Simulation summary

W2RuPt [P4/mmm, tetragonal] / r2SCAN / intrinsic resistivity at 300 K: 12 uOhm cm